Simulation summary

compound	space group	case	functional	remark	harmonic average of the effective mass of holes over crystal directions [m₀]
ordered ZnTe0.75Se0.25	P-43m	-	LDA+U	-	0.187
InAl3P2As2	Pmm2	-0.8% uniaxial strain along [100]	PBEsol+D3	-	0.247
lanthanum lutetium yttrium oxide LaLuY2O6	Pm	-	DFT-LDA	-	1.072
ordered Si0.5Ge2.5N4	I-4	(001) in-plane biaxial strain of +1.5%, no out-of-plane cell relaxation	DFT (PBE)	doubtful	1.511
ordered Ga0.2Al0.8Sb	Imm2	-	DFT-LDA	-	0.155
h-BN	P63/mmc	+0.5% biaxial strain in the (0001) plane	non-SCC DFTB+LJ (tight binding)	doubtful	0.971
Mg2SnGeO6	R3	-1% biaxial strain in the (11-20) plane	PBE+D3(BJ)	doubtful	2.086
BAlN2	P-6m2	-	r2SCAN meta-GGA	-	1.000